| Compound | Space group | Case | Method | one-dimensional root-mean-square displacement of neptunium at 0 K (HSE06) [Å] | one-dimensional root-mean-square displacement of neptunium at 298 K (HSE06) [Å] |
|---|---|---|---|---|---|
| Li5NpO6 | C2/m | element: Np | harmonic phonons in HSE06 (as a correction to r2SCAN's) | 0.026 | 0.063 |